{"formula": "Al4As4CdSe (11-26) surface", "sg": "R3m, #160", "xc": "r2SCAN+rVV10", "γ_surf [J/m²]": 0.99}
{"formula": "Cu2Ga7Rh (110) surface", "sg": "P4/mnc, #128", "xc": "r2SCAN", "γ_surf [J/m²]": 0.92}
{"formula": "Ge3W5 (110) surface", "sg": "I4/mcm, #140", "xc": "r2SCAN", "γ_surf [J/m²]": 1.49}
{"formula": "PtTi2 (112) surface", "sg": "I4/mmm, #139", "xc": "r2SCAN", "γ_surf [J/m²]": 2.17}
{"formula": "AsTeSe4", "sg": "C2/m", "case": "(310) surface", "xc": "r2SCAN+rVV10", "remark": "perhaps lowered by a distortion", "γ_surf [J/m²]": 0.25}
{"formula": "Lu4Hf3O12", "sg": "P-1", "case": "(20-1) surface", "xc": "r2SCAN", "γ_surf [J/m²]": 1.30}
{"formula": "NaPbF3", "sg": "R3c", "case": "(01-12) surface", "xc": "r2SCAN", "γ_surf [J/m²]": 0.30}
{"formula": "Co2GeMn (111) surface", "sg": "Fm-3m, #225", "xc": "r2SCAN", "γ_surf [J/m²]": 2.38}
{"formula": "GaPrTe2 (011) surface", "sg": "P21/m, #11", "xc": "r2SCAN+rVV10", "γ_surf [J/m²]": 0.58}
{"formula": "C3Hf2Ti2 (101) surface", "sg": "C2/m, #12", "xc": "r2SCAN", "γ_surf [J/m²]": 2.08}
{"formula": "AsCdPSn (110) surface", "sg": "Cc, #9", "xc": "r2SCAN", "γ_surf [J/m²]": 0.73}
{"formula": "GeMn2Pt5 (100) surface", "sg": "Pbam, #55", "xc": "r2SCAN+rVV10", "γ_surf [J/m²]": 2.09}